With PW91, we obtain for a manganese atom occupying a gallium lattice site (Mn_Ga) (site 2 of 3) in InGa3N4 (space group P3m1) (with 16.7% manganese) a total magnetic moment per cell of 3.978 μ_B and a maximum local spin moment of 3.905 μ_B.
Calculations on a cobalt atom occupying a platinum lattice site (Co_Pt) (next to 1 Al, 3 P and 4 Ti) in Ti2Pt2AlP (space group R3m) (1 out of 8) with PBE (remark: doubtful: the moment doesn't fit the electron count, so bands are partly filled on this k-mesh) yield a total magnetic moment per cell of 0.778 μ_B and a maximum local spin moment of 0.111 μ_B.
With PBEsol, we obtain for a neutral hafnium vacancy defect (Vac_Hf) in HfGeO4 (hafnium germanate) (space group Cmmm) (calculated in a cell of 24 atoms) (remark: doubtful: the moment doesn't fit the electron count, so bands are partly filled on this k-mesh) a total magnetic moment per cell of 3.547 μ_B and a maximum local spin moment of 0.473 μ_B.
With r²SCAN, we obtain for a nitrogen atom occupying an oxygen lattice site (N_O) (1-fold site) in MgV2O6 (magnesium metavanadate) (space group Amm2) (1 out of 24) a total magnetic moment per cell of 1 μ_B and a maximum local spin moment of 0.519 μ_B.
With r²SCAN, we obtain for a tantalum atom occupying a chromium lattice site (Ta_Cr) in Rb3Cr2Cl9 (space group P63/mmc) (1 out of 4) a total magnetic moment per cell of 11 μ_B and a maximum local spin moment of 3.006 μ_B.
With PBEsol, we obtain for a bismuth atom occupying a tin lattice site (Bi_Sn) in CdSnO3 (cadmium metastannate) (space group R32) (1 out of 6) (remark: doubtful) a total magnetic moment per cell of 0.125 μ_B and a maximum local spin moment of 0.021 μ_B.
With PBEsol, we obtain for a neutral Al vacancy (6-fold site) in theta-Al2O3 (space group C2/m) (30-atom cell) a total magnetic moment per cell of 3 μ_B and a maximum local spin moment of 0.426 μ_B.
Calculations on a carbon atom occupying a nitrogen lattice site (C_N) (site 2 of 2) in beta-silicon nitride (space group P63/m) (with 12.5% carbon) with PBEsol yield a total magnetic moment per cell of 0.994 μ_B and a maximum local spin moment of 0.340 μ_B.
With PBEsol, we obtain for a neutral zinc vacancy defect (Vac_Zn) (next to 3 S and 1 Se) in Zn2SSe (space group R3m) (calculated in a cell of 28 atoms) (remark: doubtful) a total magnetic moment per cell of 0.200 μ_B and a maximum local spin moment of 0.027 μ_B.
With PBE, we obtain for La substituting for Zr in BaZrO3 (space group I4/mcm) (1 in 6) a total magnetic moment per cell of 1 μ_B and a maximum local spin moment of 0.183 μ_B.
With PBE+D3(BJ), we obtain for a neutral silicon vacancy defect (Vac_Si) in ZnSiN2 (zinc silicon nitride) (space group P3m1) (calculated in a cell of 36 atoms) (remark: doubtful: the moment doesn't fit the electron count, so bands are partly filled on this k-mesh) a total magnetic moment per cell of 2.222 μ_B and a maximum local spin moment of 1.018 μ_B.
Calculations on a copper atom occupying a magnesium lattice site (Cu_Mg) (next to 6 Br) in Mg2Br3I (space group P3m1) (1 out of 8) with PBE+D3(BJ) (remark: doubtful: the moment doesn't fit the electron count, so bands are partly filled on this k-mesh) yield a total magnetic moment per cell of 0.776 μ_B and a maximum local spin moment of 0.398 μ_B.
With optB88-vdW, we obtain for a nitrogen atom occupying an oxygen lattice site (N_O) (site 3 of 3) in SbPO5 (space group C2/c) (1 out of 20) a total magnetic moment per cell of 1 μ_B and a maximum local spin moment of 0.779 μ_B.
Calculations on Ga substituting for Sn in CuCrSnS4 (space group Imma) (1 in 4) with PBEsol (remark: doubtful) yield a total magnetic moment per cell of 0.000 μ_B and a maximum local spin moment of 2.477 μ_B.
Calculations on a niobium atom occupying a titanium lattice site (Nb_Ti) in alpha-PbO2-type titanium dioxide (with 25% niobium) with PBEsol yield a total magnetic moment per cell of 0.992 μ_B and a maximum local spin moment of 0.289 μ_B.
Calculations on neutral fluorine in an interstitial position (F_i) in Li2MgMn3O8 (space group R-3m) (calculated in a cell of 28 atoms) with optB88-vdW yield a total magnetic moment per cell of 17 μ_B and a maximum local spin moment of 2.647 μ_B.
With PBE+D3(BJ), we obtain for a neutral W vacancy (site 2 of 3) in W3MoSe8 (space group Pmm2) (24-atom cell) (remark: doubtful: the moment doesn't fit the electron count, so bands are partly filled on this k-mesh) a total magnetic moment per cell of 0.750 μ_B and a maximum local spin moment of 0.097 μ_B.
With r²SCAN, we obtain for a manganese atom occupying a silicon lattice site (Mn_Si) (site 5 of 5) in SiGe (space group P1) (1 out of 15) a total magnetic moment per cell of 3.001 μ_B and a maximum local spin moment of 3.651 μ_B.
Calculations on a neutral nitrogen vacancy defect (Vac_N) in cubic aluminum nitride (space group F-43m) (calculated in a cell of 32 atoms) with HSE06 (remark: doubtful) yield a total magnetic moment per cell of 0.250 μ_B and a maximum local spin moment of 0.009 μ_B.
With LDA, we obtain for a copper atom occupying a manganese lattice site (Cu_Mn) in MnS (manganese sulfide) (space group R-3m) (1 out of 14) a total magnetic moment per cell of 4 μ_B and a maximum local spin moment of 4.091 μ_B.
Calculations on a nitrogen atom occupying an oxygen lattice site (N_O) (3-fold site) in Rb2Al2As2O7 (space group Imm2) (with 14.3% nitrogen) with LDA yield a total magnetic moment per cell of 1 μ_B.
With vdW-DF-cx, we obtain for a gallium atom occupying a tin lattice site (Ga_Sn) in cotunnite-type stannous chloride (space group Pnma) (1 out of 8) a total magnetic moment per cell of 1 μ_B and a maximum local spin moment of 0.485 μ_B.
With PBEsol, we obtain for Ga substituting for C in C (space group R-3m) (under +0.5% of biaxial strain in the (111) plane, 1 in 32) (remark: doubtful) a total magnetic moment per cell of 0.160 μ_B and a maximum local spin moment of 0.026 μ_B.
Calculations on a neutral Te-on-W antisite (next to 3 S and 3 Te) in W2SSeTe2 (space group P3m1) (24-atom cell) with LDA (remark: doubtful) yield a total magnetic moment per cell of 0.185 μ_B and a maximum local spin moment of 0.028 μ_B.
Calculations on neutral titanium on the platinum site (Ti_Pt) in half-Heusler TiPtSn (calculated in a cell of 24 atoms) with r²SCAN yield a total magnetic moment per cell of 4.001 μ_B.
With PBEsol+U, we obtain for a neutral Na vacancy in NaMnO2 (space group P-1) (32-atom cell) (remark: doubtful) a total magnetic moment per cell of 0.059 μ_B and a maximum local spin moment of 3.752 μ_B.
Calculations on a phosphorus atom occupying a sulfur lattice site (P_S) (3-fold site) in Sr2MgB2S6 (space group C2/m) (1 out of 18) with PBE yield a total magnetic moment per cell of 1 μ_B and a maximum local spin moment of 0.763 μ_B.
With HSE06, we obtain for a silicon atom occupying a gallium lattice site (Si_Ga) (site 1 of 2) in Ga2AlAs3 (space group P3m1) (1 out of 8) (remark: doubtful) a total magnetic moment per cell of 0.000 μ_B and a maximum local spin moment of 0.000 μ_B.
With PBEsol, we obtain for Si substituting for Al in LaYAl2O6 (space group R32) (1 in 8) (remark: doubtful) a total magnetic moment per cell of 0.394 μ_B and a maximum local spin moment of 0.040 μ_B.
Calculations on an arsenic atom occupying a tellurium lattice site (As_Te) (10-fold site) in K5Te3 (space group P-1) (1 out of 12) with revPBE (remark: doubtful: the moment doesn't fit the electron count, so bands are partly filled on this k-mesh) yield a total magnetic moment per cell of 2 μ_B and a maximum local spin moment of 1.350 μ_B.
Calculations on a bismuth atom occupying a tungsten lattice site (Bi_W) (next to 6 S) in W2S3Se (space group P3m1) (1 out of 8) with PBE+D3(BJ) (remark: doubtful) yield a total magnetic moment per cell of 0.073 μ_B and a maximum local spin moment of 0.015 μ_B.
Calculations on a silver atom occupying a germanium lattice site (Ag_Ge) in rutile germanium dioxide (with 12.5% silver) with PBE+D3(BJ) (remark: doubtful) yield a total magnetic moment per cell of 0.499 μ_B and a maximum local spin moment of 0.170 μ_B.